{"formula": "W2MoGeSi5 (010) surface", "sg": "Cm", "case": "film thickness 9.1 Å", "xc": "r2SCAN", "surface energy γ [J/m^2]": 2.27}
{"formula": "Na2Li2TeSe (11-20) surface", "sg": "R3m", "case": "film thickness 4.7 Å", "xc": "PBEsol+D3(BJ)", "electron affinity χ [eV]": 2.02}
{"formula": "Al3As2Sb (010) surface", "sg": "Imm2", "case": "film thickness 12.4 Å", "xc": "revTPSS", "remark": "doubtful: it includes the strain energy of another functional's geometry", "surface energy γ [J/m^2]": 0.75}
{"formula": "anatase HfO2", "sg": "I41/amd", "case": "neutral O vacancy, 30-atom cell, Hf-rich", "xc": "PBEsol", "E_form [eV]": 1.36}